First-principles data

* triclinic ordered Sr0.5Ca2.5IrO6 (No. 1): SevenNet-l3i5 (machine-learned potential) formation energy -2.12 eV per atom